Computed values

Crystal; Space group; Theory; Mean electron effective mass [m_e]
HgZn3S4; R3m; WC; 0.12